First-principles data

We ran HSE06 on r2SCAN geometries on an O atom (bonded to 4 In; 3.01 Å from the defect) (the higher in coupling of 2 such) at an O vacancy with one H 2.9 Å away (charge -1; as H on metal; the missing O was bonded to 3 In and 1 Zn; the metals nearest to the vacant site are In at 1.9 Å, In at 2.1 Å, Zn at 2.2 Å, In at 2.2 Å and In at 3.6 Å) in amorphous multicomponent oxide with In, Ga and Zn cations in a mole ratio of 4:1:1 (remark: such values missed their lab check; a learned potential made the glass; it may ionize in a larger cell; metals trap two of the electrons, and in HSE06 such forms are almost never as stable as charge +1; the sign means little, as η is near 1) and found that its quadrupole coupling C_Q of ¹⁷O is 1.94 MHz.

We ran LAK on r2SCAN geometries on an O atom (bonded to 3 In and 1 Zn; 3.46 Å from the defect) at an O vacancy (charge 0; the missing O was bonded to 1 In and 2 Ga; nearest metals Ga at 1.6 Å, In at 1.7 Å, Ga at 2.2 Å, Zn at 2.9 Å and In at 3.1 Å) in amorphous multicomponent oxide with In, Ga and Zn cations in a mole ratio of 2:3:1 (remark: such values missed their lab check; a learned potential made the glass) and found that its quadrupole coupling C_Q of ¹⁷O is -1.98 MHz.

When an O atom (bonded to 2 In and 1 Ga; 3.81 Å from the defect) at interstitial H (charge -1; as H on metal; nearest metals Ga at 1.6 Å, In at 2.1 Å, Ga at 3.0 Å, Ga at 3.1 Å and Ga at 3.4 Å) in amorphous In-Ga oxide (In:Ga = 2:1) is calculated with LAK on r2SCAN geometries (remark: such values missed their lab check; a learned potential made the glass; usually not the lowest form at this charge), the quadrupole coupling C_Q of ¹⁷O is 5.70 MHz.

We ran r²SCAN on an O atom (bonded to 3 Ga and 1 Zn; to 3 Ga without the defect; 3.63 Å from the defect) at an O vacancy (charge +2; the missing O was bonded to 3 Ga; nearest metals Ga at 1.8 Å, Ga at 1.9 Å, Ga at 2.6 Å, Ga at 3.2 Å and Ga at 3.3 Å) in amorphous gallium zinc oxide with an atomic Ga:Zn ratio of 5:1 (remark: such values missed their lab check; a learned potential made the glass; includes a lasting rearrangement of the glass) and found that its quadrupole coupling C_Q of ¹⁷O is 2.26 MHz and its field-gradient asymmetry η is 0.62.

We ran HSE06 on r2SCAN geometries on an O atom (bonded to 1 In and 2 Ga; 3.28 Å from the defect) at an O vacancy holding one H (charge -1; as H on metal; the missing O was bonded to 1 In and 2 Ga; nearest metals Ga at 1.7 Å, Ga at 1.9 Å, In at 2.2 Å, In at 3.2 Å and Ga at 3.5 Å) in amorphous In-Ga oxide (In:Ga = 1:2) (remark: such values missed their lab check; a learned potential made the glass; the structure isn't a minimum in HSE06; metals trap two of the electrons, and in HSE06 such forms are almost never as stable as charge +1; the sign means little, as η is near 1) and found that its quadrupole coupling C_Q of ¹⁷O is 4.12 MHz.

When an O atom (bonded to 1 Ga and 2 Zn; 2.23 Å from the defect) at interstitial H (charge -1; as a hydroxyl; nearest metals Ga at 2.4 Å, Zn at 2.5 Å, Zn at 3.1 Å, Ga at 3.1 Å and Zn at 3.2 Å) in amorphous gallium zinc oxide with an atomic Ga:Zn ratio of 2:1 is calculated with r²SCAN (remark: such values missed their lab check; a learned potential made the glass; it may ionize in a larger cell; metals trap two of the electrons), the quadrupole coupling C_Q of ¹⁷O is 4.20 MHz and the field-gradient asymmetry η is 0.59.

We ran HSE06 on r2SCAN geometries on an O atom (bonded to 2 Ga and 2 Zn; 2.95 Å from the defect) at interstitial H (charge +1; as a hydroxyl; nearest metals Zn at 2.5 Å, Ga at 2.7 Å, In at 2.8 Å, Zn at 3.0 Å and Zn at 3.1 Å) in amorphous In-Ga-Zn oxide (In:Ga:Zn = 1:3:6) (remark: such values missed their lab check; a learned potential made the glass; the sign means little, as η is near 1) and found that its quadrupole coupling C_Q of ¹⁷O is -3.48 MHz.

When an O atom (bonded to 3 In and 1 Zn at 1.96 to 2.40 Å) in amorphous In-Ga-Zn oxide (In:Ga:Zn = 2:1:3) (defect-free, quenched sample 6) is calculated with HSE06 on r2SCAN geometries (remark: such values missed their lab check; a learned potential made the glass; the sign means little, as η is near 1), the quadrupole coupling C_Q of ¹⁷O is 2.44 MHz.

We ran LAK on r2SCAN geometries on an O atom (bonded to 1 In and 2 Ga; 3.77 Å from the defect) at interstitial H (charge -1; as a hydroxyl; nearest metals Ga at 2.4 Å, Ga at 2.7 Å, In at 2.7 Å, Ga at 2.8 Å and In at 3.2 Å) in amorphous In-Ga oxide (In:Ga = 1:5) (remark: such values missed their lab check; a learned potential made the glass; it may ionize in a larger cell; metals trap two of the electrons, and in HSE06 such forms are almost never as stable as charge +1) and found that its quadrupole coupling C_Q of ¹⁷O is 3.57 MHz.

When an O atom (of a hydroxyl; neighbours Zn at 2.07 Å (which has 4 O), In at 2.14 Å (5 O); H at 0.994 Å; 0.99 Å from the defect) at interstitial H (charge -1; as a hydroxyl; nearest metals Zn at 2.5 Å, In at 2.6 Å, In at 2.9 Å, In at 2.9 Å and In at 3.0 Å) in amorphous indium zinc oxide with an atomic In:Zn ratio of 5:1 is calculated with LAK on r2SCAN geometries (remark: such values missed their lab check; a learned potential made the glass; it may ionize in a larger cell; metals trap two of the electrons, and in HSE06 such forms are almost never as stable as charge +1), the quadrupole coupling C_Q of ¹⁷O is 5.89 MHz and the field-gradient asymmetry η is 0.85.

When an O atom (bonded to 3 In and 1 Zn; 2.38 Å from the defect) at an O vacancy (charge +2; the missing O was bonded to 2 In and 1 Ga; nearest metals Ga at 1.7 Å, In at 2.1 Å, In at 2.3 Å, In at 3.2 Å and Ga at 3.3 Å) in amorphous In-Ga-Zn oxide (In:Ga:Zn = 3:1:1) is calculated with LAK on r2SCAN geometries (remark: such values missed their lab check; a learned potential made the glass), the quadrupole coupling C_Q of ¹⁷O is -1.33 MHz.

We ran LAK on r2SCAN geometries on an O atom (neighbours Ga at 1.84 Å (which has 4 O), In at 2.02 Å (6 O), In at 2.10 Å (6 O); 2.98 Å from the defect) at an O vacancy (charge 0; the missing O was bonded to 2 Ga and 1 Zn; nearest metals Ga at 1.5 Å, Ga at 1.7 Å, Zn at 2.1 Å, Ga at 3.2 Å and In at 3.5 Å) in amorphous multicomponent oxide with In, Ga and Zn cations in a mole ratio of 10:1:1 (remark: such values missed their lab check; a learned potential made the glass; it may ionize in a larger cell) and found that its quadrupole coupling C_Q of ¹⁷O is 4.69 MHz and its field-gradient asymmetry η is 0.69.